Computed values

Compound & Symmetry & Case & Functional & Result \\
\hline
schafarzikite-type MgO4Sb2 & - & (110) slab & r2SCAN & surface energy γ 0.35 J/m^2 \\
Ba4BiS2 & No. 63 & - & r2SCAN & density 4.92 g/cm^3; decomposition energy ΔEd (compound minus competing phases) 50 meV atom⁻¹; cohesion energy 4.11 eV/atom; N(EF) 0.06 per eV per atom \\
NbSe4W & No. 59 & - & r2SCAN & width of the hyperbolic energy window 0.04 eV; chroma C* 2; CIE L* 67; a* -1; b* -2; minimum plasma energy over polarizations 1.05 eV \\
Ge2MgSm2 & No. 127 & - & r2SCAN & width of the hyperbolic energy window 0.00 eV; chroma C* 1; CIE L* 74; a* -1; b* 0.0; minimum plasma energy over polarizations 2.25 eV \\